Calculations on HfTa2Hg (space group P4/nmm) with r2SCAN meta-GGA yield a bulk modulus B of 134 GPa.